| compound | symmetry | system | theory | remark | result |
|---|---|---|---|---|---|
| VRe | No. 11 | [010]–[100] shear strain: +1.5% | BLYP | - | density of electronic states g(E) within roughly 0.2 eV on either side of the Fermi level 0.633 states/eV per atom; avg. Fermi velocity v$_F$ 5.274 10⁵ m/s |
| CrFe$_5$Pd$_2$ | No. 139 | - | v2-sregTM | doubtful | density of electronic states g(E) within roughly 0.2 eV on either side of the Fermi level 0.858 states/eV per atom; spin polarization near E$_F$ -29.64 %; maximum site-projected spin moment 2.446 Bohr magnetons |
| CaZn | No. 63 | [100]–[010] shear strain: +3.6% | MS2 | - | density of electronic states g(E) within roughly 0.2 eV on either side of the Fermi level 0.754 states/eV per atom |
| Ba$_3$CaLa$_2$N$_4$ | No. 6 | P = 4.5 GPa | r²SCAN | - | density of electronic states g(E) within roughly 0.2 eV on either side of the Fermi level 0.296 states/eV per atom |
| CaNi$_2$Sb$_2$ | No. 129 | - | r²SCAN | - | density of electronic states g(E) within roughly 0.2 eV on either side of the Fermi level 0.529 states/eV per atom; relative energy vs. the I4/mmm polymorph -20.08 meV per atom |
| Ba$_3$Ag$_3$AuIn$_2$ | No. 8 | (100) in-plane biaxial strain of +0.5% | GGA-PBEsol | - | density of electronic states g(E) within roughly 0.2 eV on either side of the Fermi level 0.663 states/eV per atom; ΔE vs. the undeformed cell 0.244 meV per atom; mean in-plane stress (negative in compression) 0.333 GPa |
| GeIn$_2$Te$_4$ | No. 166 | using the GeBi$_2$Te$_4$ cell parameters | optB88-vdW | - | density of electronic states g(E) within roughly 0.2 eV on either side of the Fermi level 0.235 states/eV per atom |
| Rh$_3$PtCu$_3$ | No. 160 | - | MS1 | - | density of electronic states g(E) within roughly 0.2 eV on either side of the Fermi level 1.232 states/eV per atom |
| Co3CuAl4 | P3m1 | - | rVV10 | - | density of electronic states g(E) within roughly 0.2 eV on either side of the Fermi level 0.851 states/eV per atom; spin polarization near E$_F$ -38.91 %; Voigt–Reuss–Hill shear modulus 39.75 GPa; modulus of elasticity (Hill average) 107.4 GPa; stiffness matrix element C11 176.5 GPa; stiffness matrix element C12 100.8 GPa |
| Fe$_3$PtNi$_2$ | No. 156 | using the Ru$_3$PtNi$_2$ cell parameters | HSE | - | density of electronic states g(E) within roughly 0.2 eV on either side of the Fermi level 0.384 states/eV per atom; spin polarization near E$_F$ -34.10 %; maximum site-projected spin moment 3.316 Bohr magnetons |
| Lu$_2$C | No. 166 | - | vdW-DF-cx+U | - | density of electronic states g(E) within roughly 0.2 eV on either side of the Fermi level 0.762 states/eV per atom; avg. Fermi velocity v$_F$ 2.228 10⁵ m/s |
| orthorhombic Ti$_3$Sn | - | (001) in-plane biaxial strain of -1.5% | r²SCAN | - | density of electronic states g(E) within roughly 0.2 eV on either side of the Fermi level 0.870 states/eV per atom; ΔE vs. the undeformed cell 6.488 meV per atom; mean in-plane stress (negative in compression) -4.033 GPa |
| Hf2RuPt3Si4 | P-4m2 | at 15 GPa | LAK | - | density of electronic states g(E) within roughly 0.2 eV on either side of the Fermi level 0.299 states/eV per atom |
| NbRh$_2$Zn | No. 225 | - | GGA-PBEsol | - | density of electronic states g(E) within roughly 0.2 eV on either side of the Fermi level 0.779 states/eV per atom; avg. Fermi velocity v$_F$ 2.719 10⁵ m/s |
| Sn3Pb4Si3 | Imm2 | - | vdW-DF2 | - | density of electronic states g(E) within roughly 0.2 eV on either side of the Fermi level 0.202 states/eV per atom |
| PtHfMoS$_6$ | No. 156 | - | r²SCAN+rVV10 | - | density of electronic states g(E) within roughly 0.2 eV on either side of the Fermi level 0.165 states/eV per atom |